First-principles data

* silicon-I: RPBE (remark: doubtful: it includes the strain energy of another functional's geometry) E − E_lonsdaleite -12.29 meV atom⁻¹